{"formula": "InCs3I4", "sg": "No. 229", "case": "(110) facet, against: Si", "xc": "band alignment in G0W0 (on r2SCAN's bands)", "remark": "about 0.9 eV less on a face of like energy; the crystal distorts in a learned potential", "electron barrier height Φe from silicon at the most stable surface calculated with G0W0 [eV]": 2.80}